Calculated properties

Within PBE0, zinc-blende ZnSe (F-43m) ((111) in-plane biaxial strain of +2%) is found to have a calculated band gap of 2.43 eV. As measured, unstrained ZnSe (sphalerite, F-43m) has a band gap of 2.58 eV (at Γ). Y2TaAsO8 (Cm) (on the lattice of Y2TaPO8) was studied in DFT-PBE, where its calculated band gap equals 2.92 eV. Within DFT-PBE, ordered In1.5Al0.5O3 (R3) ((0001) in-plane biaxial strain of +2.4%) is found to have a calculated band gap of 1.29 eV. Ti2SnO6 (titanium tin oxide) (C222) was studied in DFT (r2SCAN), where its calculated band gap equals 4.07 eV. Within DFT-PBE, the Ni-Fe compound NiFe (P2/m) (strained +0.75% in shear between [100] and [010]) is found to have a calculated band gap of 0.00 eV. Within revTPSS, NbWMo2 (P2/m) is found to have a calculated band gap of 0.00 eV. Mg5STe4 (R3m) was studied in DFT-PBEsol, where its calculated band gap equals 1.86 eV. GaCuAsBr (I212121) (strained +3.38% in shear between [100] and [010]) was studied in hybrid DFT (HSE06), where its calculated band gap equals 0.90 eV. BaSi6N8 (Imm2) (+1% biaxial strain in the (100) plane, other dimensions held) was studied in DFT-PBE, where its calculated band gap equals 3.23 eV. ordered YSc0.5Al0.5N2 (I4/mmm) was studied in HSE03, where its calculated band gap equals 1.32 eV. TiPdNi2Si4 (Pm) was studied in DFT (LDA), where its calculated band gap equals 0.00 eV. Ni2CuAg (Amm2) was studied in DFT-PBE, where its calculated band gap equals 0.00 eV.